formula  space group  system  theory  remark  result
Hg7S5Se2  R3m, no. 160  on the lattice of Cd7S5Se2  DFT (PBEsol)  -  mean nearest-neighbour distance 2.547 angstrom; mean bond length between the Hg site and its 4 nearest neighbours 2.558 angstrom
Sr3SiSe  P3m1, no. 156  -  r2SCAN meta-GGA  -  volume 35 Å³/atom
omega-tantalum  -  -  r2SCAN meta-GGA  without LO-TO splitting  highest Γ-point phonon frequency 153 1/cm
LaGaSb2  C2221, no. 20  -  r2SCAN meta-GGA  doubtful  electronic density of states near the Fermi level (within about 0.2 eV) 0.191 states/eV per atom
Si3Ge3N8  Pm, no. 6  -0.5% biaxial strain in the (001) plane  DFT (PBE)  doubtful  direction-averaged hole mass m_h (harmonic mean) 1.361 m₀
TiTaCSi  R3m, no. 160  -  MACE-MPA-0 (machine-learned potential)  -  B_0 166 GPa
Ho5Cr2B6  R-3m, no. 166  -  DFT (PBE)  -  volume 15 Å³/atom
Zr2HfCN2  I4/mmm, no. 139  -  SCAN  -  electronic density of states near the Fermi level (within about 0.2 eV) 0.249 states/eV per atom